PET-OMAD-S (machine-learned potential) gives NbW2 (Cmcm, No. 63) (+2.4% biaxial (100) strain at constant perpendicular cell length) an elastic strain energy of 30.32 meV/atom and a direction-averaged in-plane stress σip (positive for tension) of 11.89 GPa.
PBEsol gives CuRuMo (I4mm, No. 107) a ΔHf of 0.2 eV atom⁻¹.
PBEsol predicts that Ag2LuGaSe4 (I-4) has an isotropic shear modulus μ (Hill approximation) of 10.28 GPa, an aggregate Young's modulus Y (VRH) of 29.08 GPa, a c11 of 62.79 GPa, a c12 of 50.70 GPa and a c13 of 52.27 GPa.
PBEsol predicts that alpha-titanium ([11-20] axis strained uniaxially by +1%) (remark: without LO-TO splitting) has a highest phonon wavenumber at q = 0 (without LO–TO splitting) of 195 cm^-1.